crystal, symmetry, functional, average DOS within approximately ±0.4 eV of the Fermi level [states/eV per atom]
Al9PtNi2, P4/mmm, GGA-PBE, 0.439